Computed values

ordered In₀.₅Ga₀.₅P (P3m1) / DFT-PBEsol / calculated bandgap: 0.62 eV; vs measured: In0.5Ga0.5P (phase not stated): band gap = 1.8 eV